Computed values

MS2 predicts that chalcopyrite MgGeP2 has an average volume per atom of 22.0 Å³ per atom.